formula  space group  case  theory  remark  result
gaseous tetrakis(isocyanato)silane (Si(NCO)4)  -  Si atom (bonded to 4 N), isolated-molecule calculation  all-electron r2SCAN ΔSCF on r2SCAN+rVV10 geometries  -  Si 2p3/2 CLS relative to Si coordinated to 4 H in an isolated SiH4 molecule 2.40 eV
breaking of the silicon-silicon bond in Si(SiH3)(OH)2-SiH3 (a molecular model of silicon) by the F⁻ ion in water  -  etchant 1 mol dm⁻³, 1 additional explicit solvent water, associative mechanism  LC-ωPBE-D3(BJ)/SMD//B3LYP-D4  this method missed its lab check; with so few waters the separated reactants lie too high, so the etchant seems too reactive  Gibbs energy change ΔG for forming the prereaction complex from the separated reactants at 25 °C -9.9 kJ mol⁻¹; G_rel of the 1st TS (forming Si–F bond, 25 °C, zero at separated reactants) 13.2 kJ mol⁻¹; ΔG for forming the first intermediate, an adduct, from the separate reactants at 25 °C -2.6 kJ mol⁻¹; ΔG‡ of TS2 (Si–Si scission, 25 °C) measured from the separated reactants 17.1 kJ mol⁻¹; Gibbs energy of the 2nd intermediate with respect to the infinitely separated reactants at 25 °C (bond ruptured, new group attached to the centre) 8.6 kJ mol⁻¹; ΔG‡ for H transfer via TS3 measured from the separated reactants at 25 °C 11.6 kJ mol⁻¹
monoclinic zirconium(IV) oxide  -  lead at the zirconium position, spin magnetic moments of 1 and 0 μB in charge states +1 and 0, respectively  DD-r2SCAN  from an extrapolated curve; such barriers missed their lab check, and real ones can be far lower  electron capture barrier E_b (classical, CCD, initial charge state q = +1) 2.13 eV
4H-SiC  P63mc  Sc on Si's site next to a vacancy of Si, on the quasi-cubic site of Si and the quasi-cubic site of Si, net spin 1 μB at charge 0 and 2 μB at charge -1  r²SCAN  the same atoms are lower as another defect; the spin is unsure; may be a broken-symmetry spin state; such values missed their lab check  ΔE_rel at q = 0, initial geometry q = -1 0.41 eV; Huang–Rhys factor for lattice relaxation after the charge-state change -1 → 0, evaluated in charge state 0 6.1; ħΩ (charge 0, 0/-1 configuration coordinate) 59 meV; ΔE_rel at q = -1, initial geometry q = 0 0.35 eV; Huang–Rhys factor for lattice relaxation after the charge-state change 0 → -1, evaluated in charge state -1 6.0; ħΩ (charge -1, 0/-1 configuration coordinate) 49 meV
regular O atom near the interface of SiO2 on the polar faces of 4H-SiC  -  0.9 Å into the amorphous SiO2 from interface 1, the Si face, (0001), of 4H-SiC against SiO2, total charge +1, reaction: H in a bond of the channel → H on the interface's O  HISS  one path at one site in one model; not checked against measurements  E_a,rev 1.25 eV
decomposition of chemisorbed or physisorbed CH3C(CH2)NCCH3 to surface-bound CH3CNC(CH2)CH2 and H on Co/Si-terminated CoSi2(110)  -  -  harmonic transition-state theory on r2SCAN+rVV10//rev-vdW-DF2  the same calculation in rev-vdW-DF2 missed its lab check on barriers; the surface itself rearranges  log10 of the forward rate constant in s⁻¹ at 200 °C 9.8; log10 of the forward rate constant in s⁻¹ at 300 °C 10.4; log10 of the forward rate constant in s⁻¹ at 400 °C 10.8; log10 of the site-normalized backward rate constant in s⁻¹ at unit coverages, 300 °C 8.9
c-boron nitride  -  vacancy on the nitrogen sublattice, spin magnetic moments of 1 and 0 μB in charge states +2 and +1, respectively  DD-r2SCAN  such values missed their lab check  vertical emission energy for radiative capture of an electron by the defect in charge state +2 4.51 eV; vertical defect-to-conduction-band transition energy, initial charge +1 6.66 eV; vertical hole photoionization energy of the defect in charge state +2 2.17 eV
bare Ge(100), with buckled dimers (p(2×2))  -  N atom (bonded to 2 C and Hf) of intact adsorbed HfCp(NMe2)3, coverage 0.78 per nm²  PBEsol ΔSCF on r2SCAN+rVV10 geometries  not checked against measurements; partly dissociated, with a bond stretched by over 18%  N 1s CLS referenced to N bonded to 2 C and Hf in free CpHf(NMe2)3, average of 3 like atoms 0.03 eV
Ru(10-10) slab with a single Sc-for-Ru substitution at 4.6 Å depth  -  -  r2SCAN+rVV10 on rescaled rev-vdW-DF2 geometries  the same calculation in rev-vdW-DF2 missed its lab check on pure metals  substitution energy of Sc for Ru relative to bulk Sc and bulk Ru -0.32 eV
non-crystalline Sc2O3  -  one triplet O2 molecule, at one cell's bottleneck, in a ring of 4 Sc and 4 O atoms, centred 1.84 Å from the nearest atom of the undisturbed glass, closest contact O to O 2.08 Å, at the transition state  r2SCAN+rVV10  a learned potential made the glass; bonds of the glass change; the search can miss sites where the gas takes an electron or reacts; for the intact gas, which may also react with the glass; the gas is partly an ion, which semilocal DFT favours; some of the gas's spin passes to the glass; a lower path may be missing  atoms-in-molecules (AIM) net molecular charge -0.80 e; fraction of the free-molecule spin retained on the molecule 0.54; molecular bond distance d_mol 1.383 Å; max. glass-atom displacement 0.69 Å; glass strain energy 2.57 eV
Ir(111) + 1/4 ML O (fcc hollows, 2×2)  -  band of the C-C stretch of CH bonded to two C and Pt (mixed with the bend of CH bonded to two C and Pt; the higher in wavenumber of 2 such; one mode per cell) at the reacting site after the step Pt(MeCp)Me3 → C9H15Pt* + H* (Pt(MeCp)Me3 dissociates at a C-H bond of the ring's methyl), A_cell = 1.0 nm²  rev-vdW-DF2  the product may have lower forms  average length of the stretching bonds 1.408 Å
zinc blende gallium monophosphide  F-43m  chromium at the gallium position, charge 0, spin 3/2, about C3v symmetry, nucleus: P with 4 Ga at 2.36 to 2.37 Å, 5.93 Å from the atom with the most spin, mean of 6 alike  r2SCAN on HSE06 geometries  -  Voronoi atomic spin population ρ -0.011 electrons
amorphous InGaZnO4 quenched at 270 K/ps  -  Ga atom (neighbours O at 1.87, 1.87 and 1.91 Å; H at 1.51 Å; nearest metal In at 2.96 Å; 1.51 Å from the defect) at an O vacancy with one H 4.0 Å away (charge -1; as H on metal; the missing O was bonded to 2 In and 1 Ga; the metals nearest to the vacant site are Zn at 1.7 Å, In at 2.0 Å, In at 2.5 Å, Zn at 3.0 Å and Ga at 3.5 Å)  LAK on r2SCAN geometries  such values missed their lab check; a learned potential made the glass; it may ionize in a larger cell; metals trap two of the electrons, and in HSE06 such forms are almost never as stable as charge +1  C_Q(⁷¹Ga) -38.9 MHz; asymmetry parameter η of the electric field gradient tensor 0.34
GaF3(01-12) at its sixfold site  -  ligand transfer F* + Hacac → acac* + HF, which hands acac to a top Ga atom (originally bonded to 6 F), 2.01 nm² cell  r2SCAN+rVV10  -  oxygen-gallium distance in the product between the atoms that were meant to bond 2.91 Å
the gas-phase ligand exchange Cu(hfac)(cod) + AlH3 → CuH(cod) + AlH2(hfac)  -  cod: 1,5-cyclooctadiene, hfac: hexafluoroacetylacetonate  PW6B95-D3(BJ)//ωB97X-D3(BJ)  not checked against measurements  H(TS) − ΣH(isolated starting reactants) at 298 K for step 2 of 2 on the singlet path -131.3 kJ mol⁻¹
isolated HfO2(100) slab of 8 cation layers cleaved from the bulk polar orthorhombic Pmn21 phase  -  planes indexed using lattice constants 3.4, 5.1, 3.8 Å, after adsorption of 3 H2O on each face of the 39 Å² cell  r2SCAN+rVV10  this method missed its lab check  γ_surf (mean of both faces, relative to the crystal and free H2O at 0 K) -0.05 J/m2; energy of adsorption on the initially bare film, per H2O (negative when energetically favoured) -1.817 eV
non-crystalline In–Ga–Zn oxide with [In]:[Ga]:[Zn] = 4:2:3  -  In atom (neighbours O at 2.10, 2.13, 2.15, 2.15 and 2.20 Å; nearest metal Zn at 3.24 Å; 2.14 Å from the defect) at an O vacancy (charge +2; the missing O was bonded to 2 In, 1 Ga and 1 Zn; nearest metals In at 2.1 Å, Zn at 2.3 Å, Ga at 2.5 Å, In at 2.7 Å and In at 3.4 Å)  r²SCAN  not checked against measurements; a learned potential made the glass; without the cell's charged background, about 0.2 eV higher per unit of positive charge; with the core hole its sign may differ  initial-state chemical shift of the In 1s binding energy from its mean in the defect-free film 0.53 eV; initial-state chemical shift of the In 1s XPS binding energy from the same atom's defect-free value 0.75 eV
InP(110) at zero adsorbate coverage  -  etch step *PH2 + *PH → *P + PH3(g) (PH3 forming from PH2 and a neighbouring PH; once the site has reacted with 3 HF), A = 1.47 nm² per surface cell  rev-vdW-DF2//r2SCAN+rVV10  not checked against measurements; the initial surface may have a lower form; the reference surface relaxed to a lower form  energy change of reaction through to fully separated products 1.57 eV; reaction energy with the products still adsorbed 0.69 eV
non-crystalline In–Ga–Zn oxide with [In]:[Ga]:[Zn] = 3:2:1  -  Ga atom (with a share of the trapped electrons; neighbours O at 1.87, 1.93, 1.98 and 2.24 Å; nearest metal In at 2.58 Å; 1.64 Å from the defect) at an O vacancy (charge 0; the missing O was bonded to 1 In, 2 Ga and 1 Zn; nearest metals In at 1.6 Å, Ga at 1.6 Å, Ga at 2.7 Å, Zn at 3.1 Å and Ga at 3.2 Å)  r²SCAN  a learned potential made the glass; the structure isn't a minimum in HSE06  change in s-orbital occupation in the atomic sphere relative to the same atom in the defect-free structure 0.10
hydroxylated rutile SnO2(110) with 4.7 terminal OH and 4.7 bridging OH per nm²  -  reaction O-H* + TiCl4 → O-TiCl3* + HCl (first ligand exchange), lateral cell area of 1.29 nm²  HSE06-D3(BJ)//r2SCAN+rVV10  not checked against measurements; sensitive to the slab's thickness  ΔE_ads before reaction (negative if bound) -1.23 eV; ΔE_rxn from the separated reactants to the separated products -0.78 eV; energy change from separated reactants to products still adsorbed on the surface -0.75 eV
CO on hydroxyl-covered α-Al2O3 (0001) with μ1-OH and bridging OH densities of 5.1 and 5.1 nm⁻², respectively  -  not dissociated, surface concentration 0.73E14 cm-2  r2SCAN+rVV10  -  substrate deformation energy E_def,sub 0.07 eV; adsorbate distortion energy 0.00 eV; interaction energy between the distorted adsorbate and distorted surface -0.38 eV; E_ads,nl (nonlocal dispersion part of the adsorption energy) -0.13 eV; change in zero-point vibrational energy on adsorption 0.05 eV; highest harmonic vibrational frequency of the adsorbate 2189 cm⁻¹
wurtzite AlN  P63mc  C on N's site next to a vacancy of Al, net spin 0 μB at charge -2 and 1 μB at charge -3, in a metastable form at charge -2  HISS  the pair isn't bound at some charges; such values missed their lab check  ΔE_rel at q = -2, initial geometry q = -3 0.73 eV; Huang–Rhys factor for lattice relaxation after the charge-state change -3 → -2, evaluated in charge state -2 12; ħΩ (charge -2, -2/-3 configuration coordinate) 51 meV; ΔE_rel at q = -3, initial geometry q = -2 0.75 eV; Huang–Rhys factor for lattice relaxation after the charge-state change -2 → -3, evaluated in charge state -3 12; ħΩ (charge -3, -2/-3 configuration coordinate) 52 meV
indium zinc oxide (amorphous, 5 In per 1 Zn)  -  H atom (of a hydroxyl; nearest O at 0.970 and 2.16 Å; its O has Zn at 2.18 Å (which has 5 O), In at 2.27 Å (6 O), In at 2.37 Å (6 O)) at interstitial H (charge -1; as a hydroxyl; nearest metals In at 2.4 Å, Zn at 2.5 Å, In at 2.7 Å, In at 2.9 Å and In at 2.9 Å)  HSE06 on r2SCAN geometries  such values missed their lab check, which had only other elements; a learned potential made the glass; it may ionize in a larger cell; metals trap two of the electrons, and in HSE06 such forms are almost never as stable as charge +1  ²H quadrupole coupling constant C_Q 0.284 MHz; asymmetry parameter η of the electric field gradient tensor 0.02
gallium zinc oxide (amorphous, 5 Ga per 1 Zn)  -  Ga atom (neighbours O at 1.80, 1.81 and 1.87 Å; H at 1.67 Å; nearest metal Ga at 2.76 Å; 1.67 Å from the defect) at an O vacancy holding one H (charge +1; as H on metal; the missing O was bonded to 3 Ga; nearest metals Ga at 1.7 Å, Ga at 1.8 Å, Ga at 2.6 Å, Ga at 3.3 Å and Ga at 3.4 Å)  r2SCAN ΔSCF  not checked against measurements; a learned potential made the glass; includes a lasting rearrangement of the glass; without the cell's charged background, about 0.2 eV higher per unit of positive charge  Ga 2p core-level binding energy shift relative to the Ga average in the defect-free film 0.66 eV
CdI2-type ZnBr2 layer stacked antiparallel on ZrSe2 in the AbC BaC configuration  -  atomic planes listed from the bottom, A/B/C for anions, layers strained to share one in-plane unit cell  LDA  not checked against measurements; rough, as the gap is nearly or fully closed  relative stacking energy (AbC AcB set to zero) 16.12 meV per unit cell; vertical distance between the nearest atomic planes of adjacent layers 3.097 Å; potential step (top vacuum minus bottom vacuum) 75.5 mV; ω_shear (rigid layers) 11.5 cm⁻¹; ω_LBM (rigid layers) 30.2 cm⁻¹
ordered Hf0.5Zr0.5O2  Pc  germanium at the hafnium position, spin magnetic moments of 1 and 0 μB in charge states -1 and -2, respectively  r2SCAN + one-dimensional multiphonon theory with HSE06 coupling  one charge is never the lowest (negative U); the host also self-traps holes; other routes probably dominate; such values missed their lab check badly, and real capture can be far faster  σ_p(T = 300 K) for direct multiphonon capture of a hole at a defect of charge -2 6.9e-21 cm²
non-crystalline In–Ga–Zn oxide with [In]:[Ga]:[Zn] = 2:1:2  -  O atom (bonded to 2 In, 1 Ga and 1 Zn; 3.52 Å from the defect) at interstitial H (charge -1; as H on metal; nearest metals Ga at 1.6 Å, Ga at 1.9 Å, Zn at 3.1 Å, In at 3.1 Å and Ga at 3.4 Å)  HSE06 on r2SCAN geometries  such values missed their lab check; a learned potential made the glass; usually not the lowest form at this charge; includes a lasting rearrangement of the glass  ¹⁷O quadrupolar coupling constant C_Q 2.71 MHz
tantalum(III) nitride  P-6m2  iron impurity atoms dissolved, element-rich limits at μ_i = μ_i(pure element) or where a vacancy formation energy reaches zero, other compounds neglected  RPBE on r2SCAN geometries  the same calculation in r2SCAN missed its lab check; may not be converged with the cell's size; this route is in doubt  activation energy for N-vacancy-mediated diffusion at equilibrium under Ta-rich conditions, referenced to the most stable site 7.50 eV; activation energy for N-vacancy-mediated diffusion at equilibrium under N-rich conditions, referenced to the most stable site 13.17 eV
indium gallium oxide (amorphous, 1 In per 2 Ga)  -  O vacancy holding one H (charge 0; as H on metal; the missing O was bonded to 1 In and 2 Ga; nearest metals Ga at 1.8 Å, In at 2.2 Å, Ga at 2.3 Å, Ga at 3.3 Å and Ga at 3.7 Å)  LAK on r2SCAN geometries  not checked against measurements; a learned potential made the glass; this form is never the stable one in HSE06  overall ESR hyperfine broadening from In, Ga and H nuclei (standard deviation σ) 109.5 mT; standard deviation of the complete electron paramagnetic resonance line shape from hyperfine coupling to all indium, gallium and hydrogen nuclei but the single largest contributor 18.2 mT; unpaired-spin participation ratio relative to the cell size (about 180 atoms) 0.028
gas-phase reaction of In(CH3)3 with (CH3)3CNH2 to form In((CH3)3CNH)(CH3)2 by proton transfer and CH4 elimination  -  -  ωB97X-D3(BJ)  -  first reactant's reacting In–C bond length 2.15 Å; Mayer bond order of the first reactant's reacting indium–carbon bond 1.03; q(In) (Hirshfeld, reactant 1) 0.60 e; d(H–N) of the reacting bond in the second reactant 1.02 Å; MBO of the reacting H–N bond in reactant 2 0.99
non-crystalline In–Ga–Zn oxide with [In]:[Ga]:[Zn] = 1:4:1  -  O atom (of a hydroxyl; neighbours Zn at 1.90 Å (which has 4 O), Zn at 1.95 Å (4 O), Ga at 2.26 Å (5 O); H at 1.005 Å; 1.01 Å from the defect) at interstitial H (charge +1; as a hydroxyl; nearest metals Ga at 2.3 Å, Zn at 2.4 Å, Zn at 2.4 Å, Ga at 2.7 Å and Ga at 3.0 Å)  LAK on r2SCAN geometries  such values missed their lab check; a learned potential made the glass  ¹⁷O quadrupolar coupling constant C_Q -4.37 MHz; asymmetry parameter η of the electric field gradient tensor 0.44
wurtzite GaN  P63mc  Mn on Ga's site next to O on N's site, charge 0, spin 5/2, about Cs symmetry, nucleus: Ga with 4 N at 1.90 to 1.96 Å, 3.2 Å from the atom with the most spin  PBEsol on HSE06 geometries  -  ⁶⁹Ga nuclear quadrupole coupling eQV_zz/h -10.3 MHz; Voronoi atomic spin population ρ 0.013 electrons